{"compound": "LiCa3NbN4", "space_group": "C2/c, #15", "method": "r2SCAN with independent particles and HSE06's gap, at long wavelengths", "long-wave birefringence by independent particles": 0.074, "long-wave refractive index by independent particles": 2.26}
{"compound": "K2Pb2O3", "space_group": "I2_13, #199", "method": "hybrid DFT (HSE06)", "theoretical band gap [eV]": 2.3}